First-principles data

Compound & Symmetry & Theory & N(E) within ~0.4 eV of E_F [states/eV per atom] \\
\hline
NbS2 (niobium disulphide) & P6_3/mmc & optB88-vdW & 0.599 \\